Simulation summary

[HSE06 ΔSCF on r²SCAN+rVV10 geometries] bare monoclinic HfO2(-111), Cl atom (bonded to Mo, and to Hf of the surface; one of 2 alike) of intact adsorbed MoO2Cl2, coverage 0.76 per nm² (remark: not checked against measurements): core-level Cl 2p3/2 binding-energy shift (relative to Cl bonded to Mo in gaseous MoO2Cl2) = -2.64 eV
[HSE06] amorphous InGaZnO4 containing an H_i defect, 168-atom sample no. 7 (remark: a learned potential made the glass; not checked against measurements; the RPA puts such levels lower in energy): transition level below conduction band (+1/-1, between each charge's most stable site, counting only the hydride at -1) = -0.85 eV, transition level below conduction band (+1/-1, between each charge's most stable site) = -0.50 eV
[rev-vdW-DF2] *HCO → *CO + *H on the Co/Si-terminated CoSi2(110) facet (remark: this method missed its lab check; the saddle is mainly another motion than the bond's breaking): activation barrier from the adsorbed reactant = 0.72 eV
[HISS] an O vacancy with added 2 F near the interface of amorphous Al2O3 on amorphous InGaZn4O7, 1.0 Å into the amorphous InGaZn4O7 from interface 1 (remark: one site in one model; not checked against measurements): binding energy (positive if bound) relative to 2 free F atoms (charge 0 before and after) = 9.42 eV, binding energy (positive if bound) relative to 2 free F atoms (Fermi level at the CBM of amorphous InGaZn4O7) = 9.42 eV
[r²SCAN+rVV10] antiparallel SnS2 homobilayer with the stacking sequence AbC AcB, at +2% biaxial strain, sites lettered from the bottom, anions in capitals (remark: not checked against measurements): interlayer spacing between the facing atomic planes = 3.025 Å, electrostatic potential step (vacuum above minus below) = 11.3 mV, interlayer shear mode of rigid layers = 19.8 cm-1, interlayer breathing mode of rigid layers = 32.0 cm-1, mean electrostatic potential at the upper layer's atoms minus the lower's = 11.4 mV, electron transfer from the lower layer to the upper = -0.44 ×10¹² cm⁻²
[DD-PBE0 on HSE06 geometries] wurtzite ZnO, P incorporated on the O sublattice, charge 0, spin 1/2, about C1 symmetry, nucleus: O with 4 Zn at 1.97 to 1.99 Å, 3.29 Å from the atom with the most spin: isotropic ¹⁷O hyperfine coupling a = -14.7 MHz, axial ¹⁷O hyperfine coupling b (A∥ = a + 2b) = -6.40 MHz, quadrupole coupling eQVzz/h of ¹⁷O = -0.56 MHz, net spin on the atom (in its Voronoi cell) = 0.038 electrons
[harmonic transition-state theory on rev-vdW-DF2] SiH4* → SiH3* + H* on Si-terminated C54-TiSi2(111) with 17.6 Ti/nm² preadsorbed, 1.36 nm² cell (remark: this method missed its lab check on clean surfaces' barriers; the program warned about an electronic state; the saddle is mainly another motion than the bond's breaking): log10 of the reaction probability per collision from the gas (300 °C) = 0.0
[rev-vdW-DF2] Si2Cl6(ads) on NbSi2(10-12) with Si termination: zero-point energy change on adsorption = 0.02 eV, net Bader charge on the adsorbate = -0.08 e, work function change on adsorption (one adsorbate per 1.53 nm²) = -0.10 eV, highest harmonic wavenumber of the adsorbate = 581 cm-1